At the PET-MAD-S 1.6 (machine-learned potential) level, triclinic CaCl4 (P-1) shows a formation energy from the elements of -1.7 eV/atom.

According to PET-MAD-S 1.6 (machine-learned potential), rhombohedral Cs2K2CdP2 (R-3m) has a formation energy from the elements of -0.5 eV/atom.

At the SevenNet-l3i5 (machine-learned potential) level, monoclinic Y6C3Se2S (C2/m) shows a formation energy from the elements of -1.2 eV/atom.

According to PBEsol+SOC, half-Heusler MgPtSb has a formation energy from the elements of -0.7 eV/atom.

According to LDA, tetragonal LiAgZnSiSe4 (I-4) has a formation energy from the elements of -0.5 eV/atom.

According to optB88-vdW, CaRhGe3 (I4mm) (remark: doubtful: it includes the strain energy of another functional's geometry) has a formation energy from the elements of -0.5 eV/atom.

At the r²SCAN level, trigonal Cd2ZnSSe2 (P3m1) shows a formation energy from the elements of -0.8 eV/atom.

At the RPA@r2SCAN level, hexagonal Sc2O (P6_3mc) shows a formation energy from the elements of -2.0 eV/atom.